DFT results

* ordered Cd0.2Hg0.8Te in I-4m2, #119: Stillinger-Weber (force field) Voigt–Reuss–Hill shear modulus 15.44 GPa, VRH Young's modulus 41.31 GPa, elastic stiffness coefficient c11 65.03 GPa, elastic stiffness coefficient c12 27.51 GPa, elastic stiffness coefficient c13 34.60 GPa, elastic stiffness coefficient c33 57.85 GPa [expt.: Cd0.2Hg0.8Te (alloy, F-43m): Young's modulus 48.1 GPa (single crystal, (111) face, Bridgman-grown)]
* ordered GeS0.125Se0.875 in Pm, #6, iodine replacing selenium (site 3 of 5), 1 in 14: PET-OMAD-S (machine-learned potential) (remark: doubtful: it includes the strain energy of another functional's geometry) ΔE_sub 0.4 eV
* Mn3Si in Fm-3m, #225, copper replacing silicon, 1 in 8: r2SCAN (remark: doubtful: the cells may be in different spin or electronic states, so their differences needn't come from the stated change) length of lattice vector a 5.890 Å, average nearest-neighbor distance at the 8-coordinate dopant site 2.622 Å, relative variation of the volume per atom 18.27 %
* Mo2Al in P-3m1, #164: PBEsol N(E) within ~0.4 eV of E_F 0.505 states/eV per atom